TiSi2 (Fddd), randomly placed Cr atoms on Ti sites, 2.9 per 100 lattice sites, or 9% of the Ti sites / PBEsol / root-mean-square displacement of the atoms from their lattice sites: 0.03 Å / largest principal strain against the perfect crystal at equal volume (in any cell, uncertain by up to 2 points): 0.2 %
MoSi$_{2}$ (moly disilicide) (I4/mmm), randomly placed Mo atoms on Si sites, defect concentration 18% on the Si sublattice, 12.2 per 100 sites overall, FM starting configuration / PBEsol (remark: a cell changed shape, which a film might not allow; relaxed without spin) / root-mean-square displacement of the atoms from their lattice sites: 0.18 Å / largest principal strain against the perfect crystal at equal volume (in any cell, uncertain by up to 2 points): 3.3 %
Al$_{3}$Sc (scandium trialuminide) (Pm$\bar{3}$m), randomly placed Hf atoms on Sc sites, defect-to-lattice-site ratio 2.9:100, corresponding to 12% of the scandium positions / PBEsol / root-mean-square displacement of the atoms from their lattice sites: 0.00 Å / largest principal strain against the perfect crystal at equal volume (in any cell, uncertain by up to 2 points): 0.1 %
Ir (iridium) (Fm$\bar{3}$m), randomly placed Sn atoms on Ir sites, 2.9 for every 100 atomic sites of the perfect crystal / PBEsol / root-mean-square displacement of the atoms from their lattice sites: 0.03 Å / largest principal strain against the perfect crystal at equal volume (in any cell, uncertain by up to 2 points): 0.1 %
ZrSi2 (Cmcm), randomly placed interstitial N atoms, 5.9 per 100 lattice sites / PBEsol (remark: the interstitials may not be on their most stable site) / root-mean-square displacement of the atoms from their lattice sites: 0.08 Å / largest principal strain against the perfect crystal at equal volume (in any cell, uncertain by up to 2 points): 2.2 % / mean number of Si neighbors of an interstitial: 2 / mean number of Zr neighbors of an interstitial: 2.1
RhSi (rhodium monosilicide) (Pnma), randomly placed interstitial O atoms, 12.0 for every 100 atomic sites of the perfect crystal / PBEsol (remark: a cell changed shape, which a film might not allow) / root-mean-square displacement of the atoms from their lattice sites: 0.36 Å / largest principal strain against the perfect crystal at equal volume (in any cell, uncertain by up to 2 points): 4.0 % / mean number of Si neighbors of an interstitial: 2.7 / mean number of Rh neighbors of an interstitial: 0.9
NiSi (nickel monosilicide) (Pnma), randomly placed Ag atoms on Ni sites, defect-to-lattice-site ratio 12.0:100, corresponding to 24% of the nickel positions / PBEsol / root-mean-square displacement of the atoms from their lattice sites: 0.15 Å / largest principal strain against the perfect crystal at equal volume (in any cell, uncertain by up to 2 points): 1.0 %